In2PdCa (Cmcm) | r2SCAN meta-GGA | temperature coefficient of resistance (TCR) at 300 K: 0.35 % per K | resistivity ρ at T = 77 K: 3.1 μΩ cm | resistivity of a 8 nm nanowire along the most favorable of the three axes at 300 K: 26 μΩ cm | electronic mean free path λ at T = 300 K weighted by contribution to the current: 11 nm | Drude relaxation time at 300 K: 13 fs | electronic thermal conductivity LσT at 300 K (Wiedemann–Franz): 46 W/(m K)
SnCaLi (P-6m2) | PBEsol + SOC | temperature coefficient of resistance (TCR) at 300 K: 0.36 % per K | resistivity ρ at T = 77 K: 11 μΩ cm | resistivity of a 8 nm nanowire along the most favorable of the three axes at 300 K: 96 μΩ cm | electronic mean free path λ at T = 300 K weighted by contribution to the current: 6.7 nm | Drude relaxation time at 300 K: 14 fs | electronic thermal conductivity LσT at 300 K (Wiedemann–Franz): 12 W/(m K)
hafnium (Hf) (P6/mmm) | r2SCAN meta-GGA | temperature coefficient of resistance (TCR) at 300 K: 0.35 % per K | resistivity ρ at T = 77 K: 7.1 μΩ cm | resistivity of a 8 nm nanowire along the most favorable of the three axes at 300 K: 55 μΩ cm | electronic mean free path λ at T = 300 K weighted by contribution to the current: 5.1 nm | Drude relaxation time at 300 K: 11 fs | electronic thermal conductivity LσT at 300 K (Wiedemann–Franz): 20 W/(m K)
La2O (P4/mmm) | r2SCAN meta-GGA | temperature coefficient of resistance (TCR) at 300 K: 0.35 % per K | resistivity ρ at T = 77 K: 12 μΩ cm | resistivity of a 8 nm nanowire along the most favorable of the three axes at 300 K: 62 μΩ cm | electronic mean free path λ at T = 300 K weighted by contribution to the current: 1.9 nm | Drude relaxation time at 300 K: 3.0 fs | electronic thermal conductivity LσT at 300 K (Wiedemann–Franz): 13 W/(m K)
Cu3Au-type InPt3 | PBEsol + SOC | temperature coefficient of resistance (TCR) at 300 K: 0.35 % per K | resistivity ρ at T = 77 K: 6.2 μΩ cm | resistivity of a 8 nm nanowire along the most favorable of the three axes at 300 K: 44 μΩ cm | electronic mean free path λ at T = 300 K weighted by contribution to the current: 4.3 nm | Drude relaxation time at 300 K: 11 fs | electronic thermal conductivity LσT at 300 K (Wiedemann–Franz): 24 W/(m K)
B1 thorium monoselenide | PBEsol + SOC | temperature coefficient of resistance (TCR) at 300 K: 0.34 % per K | resistivity ρ at T = 77 K: 3.1 μΩ cm | resistivity of a 8 nm nanowire along the most favorable of the three axes at 300 K: 24 μΩ cm | electronic mean free path λ at T = 300 K weighted by contribution to the current: 8.1 nm | Drude relaxation time at 300 K: 12 fs | electronic thermal conductivity LσT at 300 K (Wiedemann–Franz): 52 W/(m K)
NiWP (P-62m) | PBEsol + SOC | temperature coefficient of resistance (TCR) at 300 K: 0.38 % per K | resistivity ρ at T = 77 K: 15 μΩ cm | resistivity of a 8 nm nanowire along the most favorable of the three axes at 300 K: 130 μΩ cm | electronic mean free path λ at T = 300 K weighted by contribution to the current: 2.5 nm | Drude relaxation time at 300 K: 6.5 fs | electronic thermal conductivity LσT at 300 K (Wiedemann–Franz): 6.7 W/(m K)
L21 InAu2Sc | r2SCAN meta-GGA | temperature coefficient of resistance (TCR) at 300 K: 0.34 % per K | resistivity ρ at T = 77 K: 5.1 μΩ cm | resistivity of a 8 nm nanowire along the most favorable of the three axes at 300 K: 33 μΩ cm | electronic mean free path λ at T = 300 K weighted by contribution to the current: 5.3 nm | Drude relaxation time at 300 K: 5.7 fs | electronic thermal conductivity LσT at 300 K (Wiedemann–Franz): 32 W/(m K)
NiCo3Si8 (Pm-3m) | r2SCAN meta-GGA | temperature coefficient of resistance (TCR) at 300 K: 0.42 % per K | resistivity ρ at T = 77 K: 0.70 μΩ cm | resistivity of a 8 nm nanowire along the most favorable of the three axes at 300 K: 23 μΩ cm | electronic mean free path λ at T = 300 K weighted by contribution to the current: 15 nm | Drude relaxation time at 300 K: 16 fs | electronic thermal conductivity LσT at 300 K (Wiedemann–Franz): 86 W/(m K)
RhSr4 (Cmce) | r2SCAN meta-GGA | temperature coefficient of resistance (TCR) at 300 K: 0.34 % per K | resistivity ρ at T = 77 K: 4.8 μΩ cm | resistivity of a 8 nm nanowire along the most favorable of the three axes at 300 K: 52 μΩ cm | electronic mean free path λ at T = 300 K weighted by contribution to the current: 15 nm | Drude relaxation time at 300 K: 34 fs | electronic thermal conductivity LσT at 300 K (Wiedemann–Franz): 34 W/(m K)
ZrPd2Si2 (I4/mmm) | r2SCAN meta-GGA | temperature coefficient of resistance (TCR) at 300 K: 0.36 % per K | resistivity ρ at T = 77 K: 3.8 μΩ cm | resistivity of a 8 nm nanowire along the most favorable of the three axes at 300 K: 23 μΩ cm | electronic mean free path λ at T = 300 K weighted by contribution to the current: 5.7 nm | Drude relaxation time at 300 K: 7.7 fs | electronic thermal conductivity LσT at 300 K (Wiedemann–Franz): 35 W/(m K)
D023 zirconium trialuminide | r2SCAN meta-GGA | temperature coefficient of resistance (TCR) at 300 K: 0.40 % per K | resistivity ρ at T = 77 K: 0.92 μΩ cm | resistivity of a 8 nm nanowire along the most favorable of the three axes at 300 K: 28 μΩ cm | electronic mean free path λ at T = 300 K weighted by contribution to the current: 20 nm | Drude relaxation time at 300 K: 24 fs | electronic thermal conductivity LσT at 300 K (Wiedemann–Franz): 72 W/(m K)
Al2GaV (I4/mmm) | r2SCAN meta-GGA | temperature coefficient of resistance (TCR) at 300 K: 0.42 % per K | resistivity ρ at T = 77 K: 1.4 μΩ cm | resistivity of a 8 nm nanowire along the most favorable of the three axes at 300 K: 90 μΩ cm | electronic mean free path λ at T = 300 K weighted by contribution to the current: 48 nm | Drude relaxation time at 300 K: 100 fs | electronic thermal conductivity LσT at 300 K (Wiedemann–Franz): 38 W/(m K)
DyNi4As2 (P42/mnm) | r2SCAN meta-GGA | temperature coefficient of resistance (TCR) at 300 K: 0.36 % per K | resistivity ρ at T = 77 K: 6.0 μΩ cm | resistivity of a 8 nm nanowire along the most favorable of the three axes at 300 K: 34 μΩ cm | electronic mean free path λ at T = 300 K weighted by contribution to the current: 4.7 nm | Drude relaxation time at 300 K: 15 fs | electronic thermal conductivity LσT at 300 K (Wiedemann–Franz): 18 W/(m K)
Sc4SeS3 (Cmmm) | r2SCAN meta-GGA | temperature coefficient of resistance (TCR) at 300 K: 0.37 % per K | resistivity ρ at T = 77 K: 6.3 μΩ cm | resistivity of a 8 nm nanowire along the most favorable of the three axes at 300 K: 46 μΩ cm | electronic mean free path λ at T = 300 K weighted by contribution to the current: 3.8 nm | Drude relaxation time at 300 K: 7.0 fs | electronic thermal conductivity LσT at 300 K (Wiedemann–Franz): 17 W/(m K)
PtBaSi3 (I4mm) | PBEsol + SOC | temperature coefficient of resistance (TCR) at 300 K: 0.39 % per K | resistivity ρ at T = 77 K: 2.9 μΩ cm | resistivity of a 8 nm nanowire along the most favorable of the three axes at 300 K: 40 μΩ cm | electronic mean free path λ at T = 300 K weighted by contribution to the current: 7.4 nm | Drude relaxation time at 300 K: 10 fs | electronic thermal conductivity LσT at 300 K (Wiedemann–Franz): 29 W/(m K)
pentamagnesium digallide (Mg5Ga2) (Ibam) | r2SCAN meta-GGA | temperature coefficient of resistance (TCR) at 300 K: 0.36 % per K | resistivity ρ at T = 77 K: 2.7 μΩ cm | resistivity of a 8 nm nanowire along the most favorable of the three axes at 300 K: 32 μΩ cm | electronic mean free path λ at T = 300 K weighted by contribution to the current: 10 nm | Drude relaxation time at 300 K: 11 fs | electronic thermal conductivity LσT at 300 K (Wiedemann–Franz): 44 W/(m K)
L12 PdCu3 (Pm-3m) | r2SCAN meta-GGA | temperature coefficient of resistance (TCR) at 300 K: 0.36 % per K | resistivity ρ at T = 77 K: 0.41 μΩ cm | resistivity of a 8 nm nanowire along the most favorable of the three axes at 300 K: 12 μΩ cm | electronic mean free path λ at T = 300 K weighted by contribution to the current: 33 nm | Drude relaxation time at 300 K: 34 fs | electronic thermal conductivity LσT at 300 K (Wiedemann–Franz): 270 W/(m K)
dihafnium sulfide (Hf2S) (P6_3/mmc) | r2SCAN meta-GGA | temperature coefficient of resistance (TCR) at 300 K: 0.36 % per K | resistivity ρ at T = 77 K: 7.4 μΩ cm | resistivity of a 8 nm nanowire along the most favorable of the three axes at 300 K: 65 μΩ cm | electronic mean free path λ at T = 300 K weighted by contribution to the current: 6.0 nm | Drude relaxation time at 300 K: 12 fs | electronic thermal conductivity LσT at 300 K (Wiedemann–Franz): 17 W/(m K)
TlPt5Si (P4/mmm) | r2SCAN meta-GGA | temperature coefficient of resistance (TCR) at 300 K: 0.35 % per K | resistivity ρ at T = 77 K: 3.8 μΩ cm | resistivity of a 8 nm nanowire along the most favorable of the three axes at 300 K: 31 μΩ cm | electronic mean free path λ at T = 300 K weighted by contribution to the current: 9.1 nm | Drude relaxation time at 300 K: 13 fs | electronic thermal conductivity LσT at 300 K (Wiedemann–Franz): 41 W/(m K)
1T-tantalum carbosulfide (P-3m1) | PBEsol + SOC | temperature coefficient of resistance (TCR) at 300 K: 0.38 % per K | resistivity ρ at T = 77 K: 7.4 μΩ cm | resistivity of a 8 nm nanowire along the most favorable of the three axes at 300 K: 44 μΩ cm | electronic mean free path λ at T = 300 K weighted by contribution to the current: 4.8 nm | Drude relaxation time at 300 K: 6.9 fs | electronic thermal conductivity LσT at 300 K (Wiedemann–Franz): 16 W/(m K)
Sc2SbSe (Pmmn) | r2SCAN meta-GGA | temperature coefficient of resistance (TCR) at 300 K: 0.37 % per K | resistivity ρ at T = 77 K: 3.1 μΩ cm | resistivity of a 8 nm nanowire along the most favorable of the three axes at 300 K: 31 μΩ cm | electronic mean free path λ at T = 300 K weighted by contribution to the current: 9.0 nm | Drude relaxation time at 300 K: 18 fs | electronic thermal conductivity LσT at 300 K (Wiedemann–Franz): 30 W/(m K)
GaPtDy (Pnma) | r2SCAN meta-GGA | temperature coefficient of resistance (TCR) at 300 K: 0.35 % per K | resistivity ρ at T = 77 K: 7.3 μΩ cm | resistivity of a 8 nm nanowire along the most favorable of the three axes at 300 K: 39 μΩ cm | electronic mean free path λ at T = 300 K weighted by contribution to the current: 4.8 nm | Drude relaxation time at 300 K: 7.9 fs | electronic thermal conductivity LσT at 300 K (Wiedemann–Franz): 21 W/(m K)
RhRu3La2Ge4 (P-4m2) | r2SCAN meta-GGA | temperature coefficient of resistance (TCR) at 300 K: 0.36 % per K | resistivity ρ at T = 77 K: 4.2 μΩ cm | resistivity of a 8 nm nanowire along the most favorable of the three axes at 300 K: 27 μΩ cm | electronic mean free path λ at T = 300 K weighted by contribution to the current: 8.2 nm | Drude relaxation time at 300 K: 15 fs | electronic thermal conductivity LσT at 300 K (Wiedemann–Franz): 29 W/(m K)